Calculated properties

Compound, Symmetry, Theory, Average QTAIM charge of K [e], Average QTAIM charge of Pt [e], Average QTAIM charge of P [e], Average QTAIM charge of O [e]
KPt(PO₄)₂, "P3̄, no. 147", DFT-r2SCAN, 0.91, 1.98, 3.86, -1.32